Simulation summary

SrNd₃N (No. 221); MACE-MPA-0 (machine-learned potential) (remark: without LO-TO splitting); highest zone-center phonon frequency: 121 cm-1
TaNb₂HfC₄ (No. 25); PET-OMat-S (machine-learned potential) (remark: without LO-TO splitting); highest zone-center phonon frequency: 640 cm-1
PbBa₂F₆ (No. 71), ε_biax = -0.8% in the (010) plane; SevenNet-l3i5+D3(BJ) (machine-learned potential) (remark: without LO-TO splitting); highest zone-center phonon frequency: 308 cm-1
InCu₂Mg₃ (No. 123); PET-MAD-S 1.6 (machine-learned potential) (remark: without LO-TO splitting); highest zone-center phonon frequency: 281 cm-1
AlNiRuZr (No. 216); HSE06 (remark: without LO-TO splitting); highest zone-center phonon frequency: 284 cm-1
Pb₂CsRbAs₂ (No. 12); SevenNet-l3i5 (machine-learned potential) (remark: without LO-TO splitting); highest zone-center phonon frequency: 156 cm-1
ZnHg₃Te₄ (No. 38); r2SCAN (remark: without LO-TO splitting); highest zone-center phonon frequency: 158 cm-1
Ti₂HfSiC₄ (No. 156); r2SCAN (remark: without LO-TO splitting); highest zone-center phonon frequency: 827 cm-1
AgK₂Cs₃Sb₂ (No. 166), -4.5% (0001) biaxial strain, out-of-plane dimension fixed; PBEsol (remark: without LO-TO splitting); highest zone-center phonon frequency: 185 cm-1
AlGaNP (No. 156); SevenNet-l3i5 (machine-learned potential) (remark: without LO-TO splitting); highest zone-center phonon frequency: 661 cm-1
Cu₃Nb₄ (No. 191); r2SCAN (remark: without LO-TO splitting); highest zone-center phonon frequency: 283 cm-1
Li₃Sb (No. 225), shear strain of +2.4% between the [110] and [001] directions; SevenNet-0 (machine-learned potential) (remark: without LO-TO splitting); highest zone-center phonon frequency: 304 cm-1
Sc6O (P-31m), -3% uniaxial strain along [0001]; SevenNet-l3i5 (machine-learned potential) (remark: without LO-TO splitting); highest zone-center phonon frequency: 443 cm-1
cotunnite-type CaH₂ (No. 62); PET-OMAD-S (machine-learned potential) (remark: without LO-TO splitting); highest zone-center phonon frequency: 1130 cm-1
In₄NiCuCa₂ (No. 38); MACE-MPA-0 (machine-learned potential) (remark: without LO-TO splitting); highest zone-center phonon frequency: 166 cm-1
Sn₂MnCr₃ (No. 99); r2SCAN (remark: without LO-TO splitting); highest zone-center phonon frequency: 335 cm-1